When scheelite-type MoSrO$_4$ (space group I4$_1$/a, no. 88) is calculated with optB88-vdW, the ΔE$_f$ is -2.83 eV atom⁻¹. Measurements on MoSrO4 (I41/a) find a formation enthalpy of -1561.1 kJ/mol (298 K).
When rock-salt TmTe (space group Fm-3m) (4f electrons in the valence) is calculated with BLYP, the ΔE$_f$ is -1.58 eV atom⁻¹.